Calculated properties

an O vacancy near the interface of monoclinic ZrO2(001) on amorphous SiO2, 0.6 Å into the amorphous SiO2 from interface 2, at a site bonded to 1 Si + 1 Zr by HSE06 hybrid DFT (remark: one site in one model; not converged with the cell's size; this method missed its lab check) → defect level (+2/0) measured from the valence band edge of monoclinic ZrO₂ 3.72 eV, (+2/0) charge-state transition energy measured downward from the bottom of the monoclinic ZrO₂ conduction band 1.49 eV, E(+2/0) − EV, with EV of amorphous SiO₂ 4.34 eV, separation between the amorphous SiO₂ conduction-band edge and the +2/0 trap level, EC − Et 3.13 eV